At the HSE06 level, C₆H₈MnO₄ (space group C2/c) shows a theoretical band gap of 5.06 eV.
At the r2SCAN level, Fe₂CoPdN (space group P4/mmm) shows an ε2 at 0.5 eV excluding the intraband (Drude) term of 26, an ε2 at 0.75 eV excluding the intraband (Drude) term of 22, an ε2 at 1 eV excluding the intraband (Drude) term of 27, an ε2 at 1.25 eV excluding the intraband (Drude) term of 29, an ε2 at 1.5 eV excluding the intraband (Drude) term of 26 and an ε2 at 2 eV excluding the intraband (Drude) term of 17.
According to r²SCAN+rVV10 shifted to the HSE06 gap, Li₂SnCl₆ (space group P3̄1m) has a n(E ⊥ c) at 589 nm of 1.84 and a c-axis refractive index at 589 nm of 1.80.
At the r2SCAN level, TiVW2 (space group F-43m) shows a mean Bader atomic volume of titanium of 10.0 Å^3, a mean Bader atomic volume of vanadium of 11.5 Å^3 and a mean Bader atomic volume of tungsten of 20.2 Å^3.
According to HSE06, Cs₂WCl₂F₄ (space group C2/m) has a theoretical band gap of 2.51 eV.
At the r2SCAN level, Y₂Pt₄InSn₃ (space group P4̄m2) shows an average Bader charge of Y of 1.82 e, an average Bader charge of Pt of -1.40 e, an average Bader charge of In of 0.53 e and an average Bader charge of Sn of 0.47 e.
At the r2SCAN level, CsNa₄Cu₃F₁₂ (space group Im3̄) shows a magnetic moment on the copper atom of 0.51 Bohr magnetons and a magnetic moment on the fluorine atom of 0.04 Bohr magnetons.
At the r²SCAN+rVV10 level, Tl₂InPaSe₄ (space group P2/m) shows a magnetic moment of 0.00 Bohr magnetons per atom.
At the r2SCAN level, Na₂TcF₆ (space group P3̄m1) shows an energy above the hull (EAH) of 85 meV atom⁻¹, a cohesive energy per atom of 4.23 eV atom⁻¹ and a mass per unit volume of 3.71 g cm⁻³.
At the r2SCAN level, Zr₄CAs₂N (space group P3̄m1) shows a CIELAB lightness L* of 73, a CIELAB a* (+ red, − green) of 3, a yellowness (b*) of 0.00 and a CIELAB chroma C* of 3.
At the r2SCAN level, YSc₂Pd₄Zn (space group R3̄m) shows an average volume per atom of 18.0 Å^3/atom.
According to r2SCAN, Ti2PtIn (space group P4/mmm) has a volume-normalised absorption cross-section of a small spherical particle in water over 400–700 nm of 17 μm²/μm³ and a volume-normalised absorption cross-section of a small spherical particle in water over 700–1350 nm of 6.4 μm²/μm³.
At the r2SCAN level, YZr₃Fe₈ (space group R3m) shows a magnetic moment of 1.18 Bohr magnetons per atom.
At the r2SCAN level, LaAgIn₂ (space group I4/mmm) shows a zz component of the La electric-field-gradient tensor in its principal axis system of 2.43 ×10²¹ V/m², a ηQ(La) of 0.00, a magnitude of CQ(La) of 12.1 MHz, a highest-frequency La NQR line of 2.59 MHz, a zz component of the Ag electric-field-gradient tensor in its principal axis system of 0.45 ×10²¹ V/m² and a ηQ(Ag) of 0.00.
According to HSE06, NaLi₂YBi₂ (space group P3̄m1) has a theoretical band gap of 0.23 eV.
According to r2SCAN, Ag₄SF₄ (space group C2/m) has a bulk modulus B0 of 62 GPa.